compound & symmetry & functional & cell volume per atom [Å^3/atom] \\
\hline
Ba2PtAmO6 & C2/m & r2SCAN meta-GGA & 14.8 \\
Nb3S4 (niobium sulfide) & P-3m1, No. 164 & r2SCAN+rVV10 & 17.1 \\
SrCu3S3 (strontium copper sulfide) & R-3, No. 148 & r2SCAN meta-GGA & 19.1 \\
K3La2USe6 (potassium lanthanum uranium selenide) & C2/m, No. 12 & r2SCAN+rVV10 & 31.4 \\